HSE gives Zr on Al's site next to interstitial H in wurtzite AlN (P63mc) (charge +1, spin 1/2, about Cs symmetry, nucleus: Al with 4 N at 1.88 to 1.90 Å, 3.63 Å from the atom with the most spin) (remark: this charge is never the stable one; the sign means little, as η is near 1) a ²⁷Al quadrupolar coupling constant of -1.69 MHz and an electric field gradient asymmetry parameter of 0.99.